At the ωB97M-V/SMD//B3LYP-D4 level, the wet chemical oxidation of the Si-Si bond in silicon (cluster model SiH₂(SiH₃)-SiH₃) by aqueous HO₂⁻ (6 further explicit waters, etchant at 1 mol/L, multistep oxidation) (remark: this method missed its lab check; the change with temperature is unreliable) shows a Gibbs free energy barrier at 80 °C (largest rise from the reactants or any preceding minimum) of 67.1 kJ/mol and a log10 of the reaction rate per bond in 1/s from the Eyring equation at 80 °C with 1 M etchant of 2.9.
According to ωB97M-V/SMD//B3LYP-D4, the aqueous cleavage of the Si-O bond of SiF3-OAl(OH)2(H2O) (a cluster model of a silicate of Al) by OH⁻ (3 further explicit waters, etchant at 1 mol/L, associative path) (remark: this method missed its lab check; the change with temperature is unreliable; rough, as its top isn't a saddle; the metal has fewer neighbors than in many solids, so may react far more easily than its film; the metal may hold too few waters; forms with a further bridge, which can be much lower, were left out) has a Gibbs free energy barrier at 80 °C (largest rise from the reactants or any preceding minimum) of 35.4 kJ/mol and a log10 of the reaction rate per bond in 1/s from the Eyring equation at 80 °C with 1 M etchant of 7.6.
According to ωB97M-V/SMD//B3LYP-D4, the Si-C bond-breaking step in the aqueous etch of Si(OSiH₃)(OH)₂-CH₃ (cluster model of an organosilicate low-k dielectric) by water aided by ethylenediamine (3 further explicit waters, etchant at 1 mol/L, associative path) (remark: this method missed its lab check; the change with temperature is unreliable) has a Gibbs free energy barrier at 80 °C (largest rise from the reactants or any preceding minimum) of 159.0 kJ/mol and a log10 of the reaction rate per bond in 1/s from the Eyring equation at 80 °C with 1 M etchant of -10.6.
At the ωB97M-V/SMD//B3LYP-D4 level, the Ti(OH)₃-NHTi(OH)₃ + HCl reaction in water (Ti–N cleavage, cluster model of an oxidized Ti nitride surface) (3 further explicit waters, etchant at 1 mol/L, its parts already together, a path on which the metal first binds the new group) (remark: this method missed its lab check; the change with temperature is unreliable; rough, as its top isn't a saddle; the metal has fewer neighbors than in many solids, so may react far more easily than its film; the metal may hold too few waters; ωB97M-V's barriers on metals are below measured ones; forms with a further bridge, which can be much lower, were left out) shows a Gibbs free energy barrier at 80 °C (largest rise from the reactants or any preceding minimum) of 24.8 kJ/mol and a log10 of the per-bond transition state theory rate in s⁻¹ at 80 °C with 1 M preformed etchant complex of 9.2.
At the ωB97M-V/SMD//B3LYP-D4 level, the aqueous cleavage of the Si-O bond of Si(OH)2-O in the ring Si(OH)2O(SiH2O)3 (a cluster model of SiO2) by two HF (3 further explicit waters, etchant at 1 mol/L, its parts already together, associative path) (remark: this method missed its lab check; the change with temperature is unreliable) shows a Gibbs free energy barrier at 80 °C (largest rise from the reactants or any preceding minimum) of 64.8 kJ/mol and a log10 of the per-bond transition state theory rate in s⁻¹ at 80 °C with 1 M preformed etchant complex of 3.3.
At the ωB97M-V/SMD//B3LYP-D4 level, the aqueous cleavage of the Si-O bond of Si(CH3)(OH)2-OSi(OH)3 (a cluster model of a low-k organosilicate) by H2PO4⁻ (3 further explicit waters, etchant at 1 mol/L, associative path) (remark: this method missed its lab check; the change with temperature is unreliable) shows a Gibbs free energy barrier at 80 °C (largest rise from the reactants or any preceding minimum) of 82.6 kJ/mol, a log10 of the reaction rate per bond in 1/s from the Eyring equation at 80 °C with 1 M etchant of 0.6, a Gibbs free energy barrier at 160 °C (largest rise from the reactants or any preceding minimum) of 100.9 kJ/mol and a log10 of the reaction rate per bond in 1/s from the Eyring equation at 160 °C with 1 M etchant of 0.8.
According to ωB97M-V/SMD//B3LYP-D4, the aqueous cleavage of the Si-O bond of Si(CH2Cl)(CH3)2-OSiH3 (a cluster model of a silylated oxide or low-k film) by F⁻ (3 further explicit waters, etchant at 1 mol/L, associative path) (remark: this method missed its lab check; the change with temperature is unreliable) has a Gibbs free energy barrier at 80 °C (largest rise from the reactants or any preceding minimum) of 92.3 kJ/mol and a log10 of the reaction rate per bond in 1/s from the Eyring equation at 80 °C with 1 M etchant of -0.8.
According to ωB97M-V/SMD//B3LYP-D4, the aqueous oxidation of the Si-H bond of Si-H on the dimer of a nine-atom cage cut from Si(100) and capped with H (a cluster model of silicon) by H2O2 with F⁻ (3 further explicit waters, etchant at 1 mol/L, its parts already together, multistep oxidation) (remark: this method missed its lab check; the change with temperature is unreliable) has a Gibbs free energy barrier at 80 °C (largest rise from the reactants or any preceding minimum) of 140.8 kJ/mol and a log10 of the per-bond transition state theory rate in s⁻¹ at 80 °C with 1 M preformed etchant complex of -8.0.